Calculated properties

Within MACE-MPA-0+D3(BJ) (machine-learned potential), orthorhombic TiZnO$_3$ (No. 62) is found to have a volume of 10.0 Å³ per atom. Within TM, orthorhombic Ir$_2$Pd$_3$RuSi$_3$ (No. 44) is found to have a density of states within about 0.4 eV of the Fermi level of 0.667 states/eV per atom. Within PBEsol, cubic Zr$_6$Sc$_2$SO (No. 225) is found to have a volume of 20.3 Å³ per atom. Within MACE-MPA-0 (machine-learned potential), CoPd4Ni2Ag (P4mm) is found to have a shear modulus (Hill average) of 61.96 GPa, a Young's modulus (Hill average) of 163.9 GPa, an elastic constant C11 of 246.8 GPa, an elastic constant C12 of 74.06 GPa, an elastic constant C13 of 135.0 GPa and an elastic constant C33 of 206.8 GPa. Within r²SCAN, Co2NiCuAl4 (Amm2) is found to have an elastic Debye temperature of 557.9 K. Within r²SCAN, tetragonal Sn$_2$IrRhBa (No. 129) is found to have a calculated band gap of 0.00 eV. tetragonal AlGa$_2$P$_2$As (No. 139) was studied in PBEsol+D3(BJ), where its volume equals 16.6 Å³ per atom. Within LDA, tetragonal In$_5$Ag (No. 140) is found to have a calculated band gap of 0.00 eV. tetragonal Ga$_4$Pb$_4$GeS$_{12}$ (No. 114) (under biaxial strain of +2.4% in the (001) plane) was studied in PBEsol, where its lowest optical phonon at the zone centre (negative if imaginary) equals 24.18 cm⁻¹. Within PET-OMat-S (machine-learned potential), tetragonal GaAlAgLiS$_4$ (No. 82) is found to have a shear modulus (Hill average) of 21.47 GPa, a Young's modulus (Hill average) of 56.57 GPa, an elastic constant C11 of 71.36 GPa, an elastic constant C12 of 39.21 GPa, an elastic constant C13 of 44.14 GPa and an elastic constant C33 of 67.64 GPa. Within AM05, cubic perovskite SrTaO3 (Pm-3m) (+4.5% biaxial strain in the (110) plane, other dimensions held) is found to have a density of states within about 0.2 eV of the Fermi level of 0.257 states/eV per atom, an energy relative to the unstrained cell of 62.56 meV/atom and a mean in-plane stress, positive in tension of 15.75 GPa. Within r²SCAN, monoclinic Ni$_2$Cu$_4$SiGeO$_{10}$ (No. 8) (uniaxial strain ∥ [001]: +1.5%) is found to have a largest spin moment on one atom of 1.696 μB, an energy relative to the unstrained cell of 1.654 meV/atom and a uniaxial stress, positive in tension of 3.089 GPa. Within PBEsol, 4H-ZnS (under uniaxial strain of -3% in the [1$\bar{1}$00] direction, other dimensions fixed) is found to have a calculated band gap of 2.14 eV. Experiment gives unstrained ZnS (4H, P63mc) a band gap of 3.85 eV. Within PBEsol, tetragonal Sn$_2$Cu$_4$La (No. 140) is found to have a volume of 17.8 Å³ per atom. C22H8NiO6S12 (P21/c) (at 1.5 GPa) was studied in MGGAC (remark: doubtful), where its electron effective mass equals 1.79 electron masses. orthorhombic ZnCaBaS$_3$ (No. 63) was studied in HLE16, where its hole mass (harmonic mean over directions) equals 0.994 m_e.